compound & space group & case & functional & remark & result \\
\hline
2H-niobium disulphide(0001) slab & P6$_{3}$/mmc, #194 & - & r2SCAN & on (0001), next to Nb & activation barrier E$_{a}$ for dissociative adsorption of H$_{2}$(g) calculated with the r2SCAN functional 1.63 eV; TS energy for H$_{2}$ bond scission calculated with the r2SCAN meta-GGA 1.63 eV \\
Co2ZnGa4Ge & P-1 & (-111) surface & r2SCAN & on the CoGaGe side of (−111), nearest to Co & activation barrier E$_{a}$ for dissociative adsorption of H$_{2}$(g) calculated with the r2SCAN functional 0.1 eV \\
Ni3Ga3Al & I41/acd & (101) surface & r2SCAN & on the Ni3Ga2Al2 side of (101), nearest to Ni & activation barrier E$_{a}$ for dissociative adsorption of H$_{2}$(g) calculated with the r2SCAN functional 0.08 eV \\
NbMoO$_{4}$(001) slab & Pbcn, #60 & - & r2SCAN & on (001), next to Mo and O & activation barrier E$_{a}$ for dissociative adsorption of H$_{2}$(g) calculated with the r2SCAN functional 0.25 eV; ΔE‡_diss(H$_{2}$*, r²SCAN) 0.61 eV; TS energy for H$_{2}$ bond scission calculated with the r2SCAN meta-GGA 0.25 eV; r²SCAN co-adsorption energy of adjacent H$_{2}$ fragments 0.11 eV \\
Zr$_{2}$NiSi$_{4}$Te$_{2}$(001) slab & I4/mmm, #139 & - & r2SCAN & on (001), next to Te and Zr & activation barrier E$_{a}$ for dissociative adsorption of H$_{2}$(g) calculated with the r2SCAN functional 2.06 eV; TS energy for H$_{2}$ bond scission calculated with the r2SCAN meta-GGA 2.06 eV \\
Sr2ThO4 & Pbam & (111) surface & r2SCAN & on (111), with the saddle 0.13 eV below the gas & activation barrier E$_{a}$ for dissociative adsorption of H$_{2}$(g) calculated with the r2SCAN functional 0 eV \\
Ba$_{5}$W$_{4}$O$_{15}$(0001) slab & P-3m1, #164 & - & r2SCAN & on (0001), next to Ba and O & activation barrier E$_{a}$ for dissociative adsorption of H$_{2}$(g) calculated with the r2SCAN functional 2.99 eV; ΔE‡_diss(H$_{2}$*, r²SCAN) 3.06 eV; TS energy for H$_{2}$ bond scission calculated with the r2SCAN meta-GGA 2.99 eV \\
Mo$_{2}$OsAs$_{7}$(211) slab & I4/mmm, #139 & - & r2SCAN & on (211), with the saddle 0.26 eV below the gas & activation barrier E$_{a}$ for dissociative adsorption of H$_{2}$(g) calculated with the r2SCAN functional 0 eV \\
Pd$_{2}$PtAs(110) slab & I-4, #82 & - & r2SCAN & on (110), with the saddle 0.11 eV below the gas & activation barrier E$_{a}$ for dissociative adsorption of H$_{2}$(g) calculated with the r2SCAN functional 0 eV \\
α-tetraselenium tetranitride(100) slab & - & - & r2SCAN & on (100), nearest to N and Se & activation barrier E$_{a}$ for dissociative adsorption of H$_{2}$(g) calculated with the r2SCAN functional 1.44 eV; TS energy for H$_{2}$ bond scission calculated with the r2SCAN meta-GGA 1.44 eV \\
WZnB & Cmcm & (010) surface & r2SCAN & on (010), next to W and Zn & activation barrier E$_{a}$ for dissociative adsorption of H$_{2}$(g) calculated with the r2SCAN functional 1.11 eV; TS energy for H$_{2}$ bond scission calculated with the r2SCAN meta-GGA 1.11 eV; r²SCAN co-adsorption energy of adjacent H$_{2}$ fragments 0.21 eV \\
Ca4Y7Bi4NbS8 & P3m1 & (01-11) surface & r2SCAN & on the Ca2Y3Bi2S4 side of (01−11), with the saddle 0.02 eV below the gas & activation barrier E$_{a}$ for dissociative adsorption of H$_{2}$(g) calculated with the r2SCAN functional 0 eV \\
Ti$_{2}$Nb$_{4}$Cd$_{4}$Al$_{2}$C$_{3}$(0001) slab & P-3m1, #164 & - & r2SCAN & on (0001), nearest to Cd & activation barrier E$_{a}$ for dissociative adsorption of H$_{2}$(g) calculated with the r2SCAN functional 1.52 eV; TS energy for H$_{2}$ bond scission calculated with the r2SCAN meta-GGA 1.52 eV \\
RaNiC$_{2}$(100) slab & P4/nmm, #129 & - & r2SCAN & on (100), next to Ni and Ra & activation barrier E$_{a}$ for dissociative adsorption of H$_{2}$(g) calculated with the r2SCAN functional 0.15 eV \\
Ga$_{38}$As$_{33}$(001) slab & P-4m2, #115 & - & r2SCAN & on the second side of (001), nearest to Ga & activation barrier E$_{a}$ for dissociative adsorption of H$_{2}$(g) calculated with the r2SCAN functional 0.49 eV; TS energy for H$_{2}$ bond scission calculated with the r2SCAN meta-GGA 0.49 eV \\
MnRh$_{2}$O$_{4}$(111) slab & Fd-3m, #227 & - & the study of a molecule's splitting in DFT (r²SCAN, on a path from the gas that only a learned potential relaxed) & on (111) & activation barrier E$_{a}$ for dissociative adsorption of H$_{2}$(g) calculated with the r2SCAN functional 0 eV \\